First-principles data

Q: What does AM05 give for BaSiSe3 (C2/m) (remark: doubtful)?
A: The hole effective mass (harmonic mean over directions) is 0.927 m₀.

Q: What does DFT-r2SCAN give for aluminum arsenate (Cmmm, No. 65)?
A: The hole effective mass (harmonic mean over directions) is 1.269 m₀, the GH is 162.4 GPa, the isotropic Young's modulus in the Voigt–Reuss–Hill (VRH) scheme is 398.1 GPa, the Poisson's ratio (Voigt–Reuss–Hill average) is 0.226, the speed of sound (longitudinal, polycrystalline) is 9.448 km/s and the transverse elastic wave velocity in the polycrystal is 5.625 km/s.

Q: What does vdW-DF give for gallium tantalate (C2/m, No. 12)?
A: The hole effective mass (harmonic mean over directions) is 2.894 m₀.

Q: What does optB88-vdW give for ScLuTe3 (Cmc2_1, No. 36)?
A: The hole effective mass (harmonic mean over directions) is 0.369 m₀.

Task: estimate the BEEF-vdW result for Cd2Zn2SeS3 (C2, No. 5).
Answer: hole effective mass (harmonic mean over directions) 0.318 m₀

Task: estimate the AK13 result for KAgAl2S4 (I-42m, No. 121) (remark: doubtful).
Answer: hole effective mass (harmonic mean over directions) 3.636 m₀

Q: What does DFT-r2SCAN give for Rb4Se3S (P3m1, No. 156)?
A: The hole effective mass (harmonic mean over directions) is 1.106 m₀.

Q: What does DFT-r2SCAN give for Cs2KNa3F6 (C2, No. 5) (remark: doubtful)?
A: The hole effective mass (harmonic mean over directions) is 2.501 m₀.

Q: What does r2SCAN+D3(BJ)-ATM give for Mg3Sc2O6 (R3m, No. 160)?
A: The hole effective mass (harmonic mean over directions) is 1.412 m₀.

Q: What does DFT-r2SCAN give for CsRbZnSe (F-43m, No. 216)?
A: The hole effective mass (harmonic mean over directions) is 0.952 m₀.

Task: estimate the DFT (LDA) result for nickel metasilicate (R3c, No. 161).
Answer: hole effective mass (harmonic mean over directions) 2.915 m₀ and maximum local spin moment 1.493 Bohr magnetons

Q: What does DFT-PBEsol give for BaGa2O4 (P6322) (remark: doubtful)?
A: The hole effective mass (harmonic mean over directions) is 0.929 m₀.

Task: estimate the DFT-PBEsol result for Al2SnTe (I-42d, No. 122) (remark: doubtful).
Answer: hole effective mass (harmonic mean over directions) 0.179 m₀

Task: estimate the DFT-r2SCAN result for AcLaTl2Se2S2 (P2/m, No. 10).
Answer: hole effective mass (harmonic mean over directions) 0.376 m₀, Γ-point frequency of the computational cell's topmost phonon branch 225.5 cm⁻¹ and excess enthalpy over a mechanical mixture of P2/m AcLaTl2Se4 and P2/m AcLaTl2S4 3.385 meV atom⁻¹

Q: What does DFT (LDA) give for KBa2ReO6 (Fm-3m) (remark: doubtful)?
A: The hole effective mass (harmonic mean over directions) is 2.402 m₀.

Q: What does vdW-DF2 give for ThOHI (R-3m, No. 166)?
A: The hole effective mass (harmonic mean over directions) is 1.175 m₀, the GH is 20.38 GPa, the isotropic Young's modulus in the Voigt–Reuss–Hill (VRH) scheme is 51.76 GPa, the elastic stiffness coefficient c11 is 128.0 GPa and the elastic stiffness coefficient c12 is 30.72 GPa.

Task: estimate the DFT-PBEsol result for CaTlSbBr3Cl3 (P1).
Answer: hole effective mass (harmonic mean over directions) 1.522 m₀, GH 5.22 GPa, isotropic Young's modulus in the Voigt–Reuss–Hill (VRH) scheme 14.07 GPa, Γ-point frequency of the computational cell's topmost phonon branch 236.2 cm⁻¹, excess enthalpy over a mechanical mixture of P312 CaTlSbCl6 and P312 CaTlSbBr6 0.083 meV atom⁻¹ and Poisson's ratio (Voigt–Reuss–Hill average) 0.347

Q: What does DFT (LDA) give for ZnN6 (C2, No. 5)?
A: The hole effective mass (harmonic mean over directions) is 1.758 m₀.

Q: What does DFT (LDA) give for Ba2CdWO6 (I4/m, No. 87) (remark: doubtful)?
A: The hole effective mass (harmonic mean over directions) is 0.722 m₀.

Task: estimate the DFT-PBEsol result for CdMg2Zn2S2Te3 (Cm, No. 8) (remark: doubtful).
Answer: hole effective mass (harmonic mean over directions) 0.305 m₀

Task: estimate the DFT-PBEsol result for Sr2CaMgO4 (Cmmm, No. 65).
Answer: hole effective mass (harmonic mean over directions) 1.006 m₀, GH 60.71 GPa, isotropic Young's modulus in the Voigt–Reuss–Hill (VRH) scheme 151.3 GPa, Γ-point frequency of the computational cell's topmost phonon branch 516.3 cm⁻¹, Poisson's ratio (Voigt–Reuss–Hill average) 0.246 and speed of sound (longitudinal, polycrystalline) 6.443 km/s

Task: estimate the BEEF-vdW result for Cd2HfSnO6 (R3, No. 146).
Answer: hole effective mass (harmonic mean over directions) 2.597 m₀

Task: estimate the DFT (LDA) result for LaZrTaO6 (P-31c).
Answer: hole effective mass (harmonic mean over directions) 1.902 m₀

Q: What does rVV10 give for GeAs2S4 (R-3m, No. 166)?
A: The hole effective mass (harmonic mean over directions) is 0.450 m₀, the GH is 26.64 GPa, the isotropic Young's modulus in the Voigt–Reuss–Hill (VRH) scheme is 66.74 GPa, the elastic stiffness coefficient c11 is 108.0 GPa and the elastic stiffness coefficient c12 is 39.94 GPa.

Task: estimate the AK13 result for Ba2GeSiN4 (I-4, No. 82).
Answer: hole effective mass (harmonic mean over directions) 1.163 m₀

Task: estimate the r2SCAN-L result for LiLaTe2 (R-3m, No. 166).
Answer: hole effective mass (harmonic mean over directions) 0.753 m₀

Q: What does mTASK give for BaSr2Sb2 (P-3m1, No. 164)?
A: The hole effective mass (harmonic mean over directions) is 0.996 m₀.

Task: estimate the mTASK result for Bi4As2Se3 (P-3m1, No. 164).
Answer: hole effective mass (harmonic mean over directions) 0.672 m₀

Q: What does DFT-r2SCAN give for Cd6S3Se2Te (R3m)?
A: The hole effective mass (harmonic mean over directions) is 0.310 m₀.

Q: What does DFT-r2SCAN give for In3AlSbAs3 (Pmm2, No. 25)?
A: The hole effective mass (harmonic mean over directions) is 0.087 m₀.

Q: What does DFT-r2SCAN give for Cs2Rb2HFBr2 (P2/m, No. 10) (remark: doubtful)?
A: The hole effective mass (harmonic mean over directions) is 2.394 m₀.

Q: What does DFT-r2SCAN give for YScAl2N4 (P2/m, No. 10)?
A: The hole effective mass (harmonic mean over directions) is 0.472 m₀.